formula & space group & system & measured & method & result \\
\hline
germanium(IV) sulfide-II & - & - & GeS2 (amorphous, glass): optical gap = 3.2 eV (approximate) & G0W0 with spin-orbit coupling & calculated E_g 4.0 eV \\
Zr21S8 & I4/m & - & - & r2SCAN & calculated E_g 0.0 eV \\
Hf2CAs & P63/mmc, No. 194 & (10-12) face & - & PBEsol & surface energy γ 2.0 J/m^2 \\
orthorhombic strontium plumbate & Pnma, No. 62 & (100) face & - & r2SCAN & surface energy γ 1.0 J/m^2 \\
V6CoPd & P4/mmm, No. 123 & - & - & r2SCAN & maximum local magnetic moment 1.28 μB; net magnetization 0.12 T; magnitude of the spin polarisation P at the Fermi energy 74 %; energy by which FM order is favored over the best competing order -13 meV per magnetic atom \\
BaAg2SnS4 & I222, No. 23 & - & density = 5.003 g/cm³ (orthorhombic, single crystal, X-ray density) & r2SCAN & D_calc 4.90 g cm⁻³; energy relative to competing phases -45 meV per atom; cohesive energy 3.77 eV atom⁻¹ \\
silver orthovanadate & C2/c, No. 15 & - & - & HSE06 & calculated smallest valence-to-conduction band separation at the same k-point 2.42 eV \\
Mg2HgS3 & Fdd2, No. 43 & - & - & r2SCAN & r2SCAN electronic dielectric constant 4.85 \\